First-principles data

bare W(110) vs. amorphous Si₃N₄ (4.3 nm⁻² NH₂, 4.3 nm⁻² NH), initial uptake of tetrakis(dimethylamido)hafnium after the inhibitor thiophene (100 Pa; a full layer wherever it stays), precursor partial pressure 10 Pa
functional: transition-state theory on optB88-vdW//r2SCAN+rVV10 (no better than guessing on published processes)
remark: r2SCAN+rVV10 missed its lab check on sticking probabilities; first steps on ideal surfaces, not a film's selectivity; one patch of a glass that a learned potential made; the slab has a lower form; this approach missed its lab check on selectivity; uptake on W(110) is rough
log10 uptake rate on W(110) minus log10 uptake rate on Si₃N₄ at 150 °C: -8.7
log10 uptake rate on W(110) minus log10 uptake rate on Si₃N₄ at 250 °C: -7.4
log10 uptake rate on W(110) minus log10 uptake rate on Si₃N₄ at 350 °C: -6.3